Compound  Case  Theory  Remark  C_Q(¹⁷O) [MHz]
underdense amorphous InGaZnO₄ of density 4.75 g/cm³  O atom (bonded to 2 In, 1 Ga and 1 Zn at 1.92 to 2.29 Å), defect-free, quenched sample 1  r2SCAN with semicore states  such values missed their lab check; a learned potential made the glass  -2.23